First-principles data

formula & symmetry & method & result \\
\hline
B$_{12}$ClCs$_3$H$_{12}$ & R$\bar{3}$m & r2SCAN shifted to the HSE06 gap & onset of direct absorption at 1 per μm 6.47 eV; calculated onset above band gap 0.10 eV; onset of direct absorption at 10 per μm 7.26 eV; direct absorption at 589 nm 0.00 per μm; efficiency of an ideal solar cell 0.5 μm thick by direct absorption 0.0 % \\
RbGaBP2O8(OH) & P21/c & r²SCAN & field gradient Vzz (B) -0.23 ×10²¹ V/m²; field gradient's asymmetry (B) 0.34; quadrupole coupling size (B) 0.229 MHz; highest NQR line (B) 0.117 MHz \\